DFT results

crystal, space group, case, method, result, lab value
BaCu2O3, No. 141, -, r2SCAN+U, volumetric mass density 6.01 g/cm³; formation energy with respect to competing phases 36 meV atom⁻¹, -
La3Au5Si2, No. 156, -, r2SCAN, volumetric mass density 10.42 g/cm³; formation energy with respect to competing phases 64 meV atom⁻¹; atomization energy per atom 4.63 eV atom⁻¹; DOS at the Fermi level 0.41 per eV per atom, -
RuPd3P5, No. 9, -, r2SCAN+rVV10, volumetric mass density 6.78 g/cm³; formation energy with respect to competing phases 84 meV atom⁻¹; atomization energy per atom 4.68 eV atom⁻¹; DOS at the Fermi level 0.18 per eV per atom, -
TaGa7, No. 123, no spin, r2SCAN, volumetric mass density 7.46 g/cm³; atomization energy per atom 3.50 eV atom⁻¹; DOS at the Fermi level 0.243 per eV per atom, -
BaAl2Ge, No. 12, -, r2SCAN, volumetric mass density 4.27 g/cm³; formation energy with respect to competing phases 36 meV atom⁻¹; atomization energy per atom 3.70 eV atom⁻¹; DOS at the Fermi level 0.31 per eV per atom, -
Ga2TaSe5, No. 5, -, r2SCAN+rVV10, volumetric mass density 6.11 g/cm³; formation energy with respect to competing phases 60 meV atom⁻¹; atomization energy per atom 4.21 eV atom⁻¹, -
Ni3PdSb3, R-3m, -, r2SCAN+rVV10, volumetric mass density 9.12 g/cm³; formation energy with respect to competing phases 42 meV atom⁻¹; atomization energy per atom 4.19 eV atom⁻¹; DOS at the Fermi level 0.55 per eV per atom, -
ZnMo2O7, No. 148, -, r2SCAN, volumetric mass density 3.34 g/cm³; formation energy with respect to competing phases 29 meV atom⁻¹; atomization energy per atom 5.25 eV atom⁻¹, -
K4FeTe3, No. 15, -, r2SCAN, volumetric mass density 3.12 g/cm³; formation energy with respect to competing phases 34 meV atom⁻¹; atomization energy per atom 2.82 eV atom⁻¹, -
LaAl2, P42/mmc, -, r2SCAN, volumetric mass density 4.15 g/cm³; formation energy with respect to competing phases 30 meV atom⁻¹; atomization energy per atom 4.22 eV atom⁻¹; DOS at the Fermi level 0.60 per eV per atom, LaAl2 (Fd-3m): density = 4.74 g/cm³ (X-ray density)
Os2TaAl, No. 164, -, r2SCAN, volumetric mass density 16.47 g/cm³; atomization energy per atom 7.56 eV atom⁻¹; DOS at the Fermi level 0.136 per eV per atom, -
YAu3P2, No. 12, -, r2SCAN+rVV10, volumetric mass density 9.30 g/cm³; formation energy with respect to competing phases 311 meV atom⁻¹; atomization energy per atom 4.17 eV atom⁻¹; DOS at the Fermi level 0.47 per eV per atom, -
BaSO4, No. 121, -, r2SCAN, volumetric mass density 3.88 g/cm³; atomization energy per atom 5.13 eV atom⁻¹, "BaSO4 (Pnma): cohesive energy = 2929 kJ/mol (298.15 K, enthalpy of atomisation at 298 K); BaSO4 (orthorhombic, Pnma): density = 4.5 g/cm³ (298 K)"
Ca3CuOsO6, No. 167, -, r2SCAN+U, volumetric mass density 5.75 g/cm³, -
SrZr(BO3)2, No. 167, -, r2SCAN, volumetric mass density 4.00 g/cm³; formation energy with respect to competing phases -4 meV atom⁻¹; atomization energy per atom 6.83 eV atom⁻¹, -
CoO2, No. 58, -, r2SCAN+U+rVV10, volumetric mass density 6.08 g/cm³; DOS at the Fermi level 0.017 per eV per atom, -
ZrNbMoN5, Pnma, -, r2SCAN, volumetric mass density 5.49 g/cm³; formation energy with respect to competing phases 54 meV atom⁻¹; atomization energy per atom 6.21 eV atom⁻¹, -
FeNb2O7, No. 65, -, r2SCAN+U+rVV10, volumetric mass density 4.69 g/cm³; formation energy with respect to competing phases 189 meV atom⁻¹, -
Nb5B3, Pmc21, -, r2SCAN, volumetric mass density 7.90 g/cm³; formation energy with respect to competing phases 18 meV atom⁻¹; atomization energy per atom 6.99 eV atom⁻¹; DOS at the Fermi level 0.34 per eV per atom, -
LiNbO3-type FeInO3, No. 161, -, r2SCAN, volumetric mass density 6.43 g/cm³; formation energy with respect to competing phases 48 meV atom⁻¹; atomization energy per atom 4.84 eV atom⁻¹, -
HfZr4C4, No. 13, -, r2SCAN, volumetric mass density 7.55 g/cm³; formation energy with respect to competing phases 1 meV atom⁻¹; atomization energy per atom 7.59 eV atom⁻¹; DOS at the Fermi level 0.24 per eV per atom, -
AlSiCN, P3m1, -, r2SCAN, volumetric mass density 3.17 g/cm³; atomization energy per atom 5.63 eV atom⁻¹, -
AgC2Sb, No. 2, -, r2SCAN+rVV10, volumetric mass density 6.27 g/cm³; formation energy with respect to competing phases 44 meV atom⁻¹; atomization energy per atom 5.30 eV atom⁻¹; DOS at the Fermi level 0.14 per eV per atom, -
SrCuAsF7, No. 14, -, r2SCAN+rVV10, volumetric mass density 4.02 g/cm³; formation energy with respect to competing phases 27 meV atom⁻¹; atomization energy per atom 4.28 eV atom⁻¹, -